Within DFT-PBEsol, Mg14SiSb [P-6m2] is found to have a mean density of states in a window of roughly ±0.4 eV centred on E_F of 0.370 states/eV per atom.